Computed values

Ba₂CaBi₂CuF₁₄ (C2/c) by r2SCAN shifted to the HSE06 gap → direct absorption onset at α = 1 μm⁻¹ 6.99 eV, calculated excess of the optical onset over the energy gap 2.38 eV, direct absorption onset at α = 10 μm⁻¹ 8.47 eV, direct optical absorption coefficient α at λ = 589 nm 0.00 per μm, η_max of an ideal 0.5 μm thick solar cell (direct transitions only) 0.0 %